- calcite-type cobalt carbonate: PBE shear modulus (Hill average) 50.39 GPa, Young's modulus (Hill average) 132.0 GPa, largest spin moment on one atom 2.488 μB, Poisson's ratio (Hill average) 0.310, longitudinal speed of sound in a polycrystal 6.651 km/s
- Fe3PtNi in P4mm: PET-OMat-S (machine-learned potential) shear modulus (Hill average) 65.25 GPa, Young's modulus (Hill average) 174.8 GPa, elastic constant C11 277.4 GPa, elastic constant C12 100.2 GPa, elastic constant C13 162.7 GPa, elastic constant C33 224.9 GPa
- In3GaPSb3 in Pmm2: PBE shear modulus (Hill average) 22.18 GPa, Young's modulus (Hill average) 56.66 GPa, Poisson's ratio (Hill average) 0.277, Vickers hardness (empirical estimate) 3.349 GPa, longitudinal speed of sound in a polycrystal 3.712 km/s, transverse speed of sound in a polycrystal 2.061 km/s
- Mg8S4Se3Te in P3m1: MACE-MPA-0 (machine-learned potential) shear modulus (Hill average) 16.47 GPa, Young's modulus (Hill average) 44.45 GPa, elastic constant C11 73.40 GPa, elastic constant C12 41.21 GPa, elastic constant C13 33.06 GPa, elastic constant C33 81.92 GPa
- Hf2Zr3Al in R32: PET-OMat-S (machine-learned potential) shear modulus (Hill average) 34.64 GPa, Young's modulus (Hill average) 92.35 GPa, elastic constant C11 129.3 GPa, elastic constant C12 64.78 GPa, elastic constant C13 74.62 GPa, elastic constant C33 146.0 GPa
- Ga2Al3Sb4As in R3m: PET-OMAD-S (machine-learned potential) shear modulus (Hill average) 28.01 GPa, Young's modulus (Hill average) 71.31 GPa, elastic constant C11 94.89 GPa, elastic constant C12 33.50 GPa, elastic constant C13 28.28 GPa, elastic constant C33 101.2 GPa
- hexagonal cadmium telluride, relaxed from Cmc2_1: MACE-MPA-0 (machine-learned potential) shear modulus (Hill average) 11.72 GPa, Young's modulus (Hill average) 31.44 GPa, elastic constant C11 49.78 GPa, elastic constant C12 28.60 GPa, elastic constant C13 20.29 GPa, elastic constant C33 60.01 GPa; vs experiment: CdTe (F-43m): shear modulus 13.9 GPa (polycrystal); CdTe (zincblende, F-43m): Young's modulus 37 GPa
- B2 CoFe: PET-OMat-S (machine-learned potential) shear modulus (Hill average) 78.63 GPa, Young's modulus (Hill average) 205.7 GPa, elastic constant C11 232.4 GPa, elastic constant C12 151.6 GPa, elastic constant C44 122.5 GPa